{"formula": "amorphous mixed oxide of indium, gallium and zinc in the atomic proportions 1:1:2", "case": "Ga atom (bonded to 4 O; 3.32 Å from the defect) at interstitial H (charge +1; as a hydroxyl; nearest metals In at 2.5 Å, Zn at 2.5 Å, Zn at 2.5 Å, Ga at 2.9 Å and In at 3.2 Å)", "xc": "DFT-r2SCAN", "remark": "not checked against measurements; a learned potential made the glass; without the cell's charged background, about 0.2 eV higher per unit of positive charge; with the core hole its sign may differ", "Ga 1s XPS binding energy shift (initial-state approximation) referenced to the mean of all Ga sites in the defect-free film [eV]": -0.16, "initial-state Ga 1s core-level binding energy shift relative to the same atom in the defect-free structure [eV]": -0.09}